Computed values

## orthorhombic SrZnInGe₂ (space group No. 44)
HSE results
computed electronic band gap: 0.00 eV

## VPd3 (space group P4/mmm)
GGA-PBEsol results
computed electronic band gap: 0.00 eV

## trigonal GeScSbSe (space group No. 156)
rVV10 results
computed electronic band gap: 0.23 eV

## rhombohedral NaIrSe₂ (space group No. 160)
evGW0@r²SCAN results
computed electronic band gap: 1.34 eV

## MgRh2Si (space group Fm-3m)
r²SCAN+SOC results
computed electronic band gap: 0.00 eV

## CaCu2Al (space group R-3m)
HSE12 results
computed electronic band gap: 0.00 eV

## orthorhombic CsAg₂Cl₃ (space group No. 71)
HSE results
computed electronic band gap: 3.05 eV

## tetragonal KMgAgTe₂ (space group No. 119)
r²SCAN results
computed electronic band gap: 1.93 eV

## SnS2 (space group Fd-3m)
LDA results
computed electronic band gap: 0.97 eV
experiment: SnS2 (2H): band gap = 2.18 eV

## RbZnSb (space group F-43m)
r²SCAN+D3(BJ) results
computed electronic band gap: 0.00 eV

## monoclinic TlCdFCl₂ (space group No. 11)
r²SCAN+rVV10 results
computed electronic band gap: 3.97 eV

## tetragonal GaAs (space group No. 129)
LDA results
computed electronic band gap: 0.00 eV
experiment: GaAs (F-43m): band gap = 1.43 eV (bulk)